Computed values

formula; case; theory; La(6s) character of the hole left by vertical ionisation [%]; La(5d) character of the hole left by vertical ionisation [%]; residual weight of the vertically ionized orbital after projecting out the occupied free-atom shells [%]; RMS radius of the orbital vacated by vertical ionization [Å]
gaseous La(SH)2; name: bis(sulfanyl)lanthanum; ωB97M-V//ωB97X-D3(BJ); 51; 40; 8; 2.2